Simulation summary

At the r²SCAN shifted to the HSE06 gap level, CdHgPbF6 in P-31c, no. 163 shows a refractive index at long wavelengths of 1.69, an electronic permittivity of 2.86, a refractive index at 589 nm of 1.73, a birefringence at long wavelengths of 0.033, a birefringence at 589 nm of 0.033 and a Abbe number of 27.